DFT results

thortveitite-type Sc2Si2O7, Sc self-interstitial (Sc(i)) | r2SCAN with HSE06 band edges (remark: further charges may be stable) | unpaired electron count at charge +3 0.00 | unpaired electron count at charge +2 1 | unpaired electron count at charge +1 0.00
BiTa7O19 (space group P-6c2, no. 188), Ta self-interstitial (Ta(i)) | r2SCAN with HSE06 band edges (remark: further charges may be stable) | unpaired electron count at charge +5 0.00 | unpaired electron count at charge +4 1 | unpaired electron count at charge +3 0.00 | unpaired electron count at charge +1 0.00
Ca2(Se2O5)(SeO3) (space group P-1, no. 2), O-site vacancy (VO), 2i Wyckoff site with reduced coordinates (0.25, 0.07, 0.96) | r2SCAN with HSE06 band edges (remark: further charges may be stable) | unpaired electron count at charge +2 0.00 | unpaired electron count at charge +1 1 | unpaired electron count at charge 0 0.00
ThNF (space group R-3m, no. 166), Th self-interstitial (Th(i)) | r2SCAN with HSE06 band edges (remark: further charges may be stable) | unpaired electron count at charge +4 0.00 | unpaired electron count at charge +3 1 | unpaired electron count at charge +2 2 | unpaired electron count at charge +1 1 | unpaired electron count at charge 0 0.00
Ag6Mo10O33 (space group P-1), S on O's site, site 2i at 0.04 0.62 0.63 | r2SCAN with HSE06 band edges (remark: further charges may be stable) | unpaired electron count at charge +2 0.00 | unpaired electron count at charge +1 1 | unpaired electron count at charge 0 0.00
Ge(SO3)2 (space group P21/c, no. 14), F replacing O (FO), 4e (0.3, 0.72, 0.59) | r2SCAN with HSE06 band edges | unpaired electron count at charge +1 0.00 | unpaired electron count at charge 0 1 | unpaired electron count at charge -1 0.00
Cu2SiTe3 (space group Cc, no. 9), Mn replacing Cu (MnCu), 4a site at (0.01, 0.25, 0.5) | r2SCAN+rVV10 with HSE06 band edges | unpaired electron count at charge +1 5 | unpaired electron count at charge 0 4
La3ONS2 (space group C2/m, no. 12), Mg replacing La (MgLa), 4i Wyckoff site with reduced coordinates (0.2, 0, 0.67) | r2SCAN with HSE06 band edges | unpaired electron count at charge 0 1 | unpaired electron count at charge -1 0.00
CuMgVO4 (space group Cmcm, no. 63), Mo replacing vanadium (Mo(V)) | r2SCAN with HSE06 band edges (remark: further charges may be stable) | unpaired electron count at charge +1 0.00 | unpaired electron count at charge 0 1
CdBeS2 (space group I-42d, no. 122), Li replacing Cd (LiCd) | r2SCAN with HSE06 band edges | unpaired electron count at charge +1 0.00 | unpaired electron count at charge 0 1 | unpaired electron count at charge -1 0.00
InGa7As8 (space group F-43m, no. 216), In-site vacancy (VIn) | r2SCAN with HSE06 band edges | unpaired electron count at charge -2 1 | unpaired electron count at charge -3 0.00
In6WO12 (space group R-3, no. 148), F replacing O (FO), crystallographic site 18f, atomic coordinates (0.02, 0.18, 0.88) | r2SCAN with HSE06 band edges (remark: further charges may be stable) | unpaired electron count at charge +1 0.00 | unpaired electron count at charge 0 1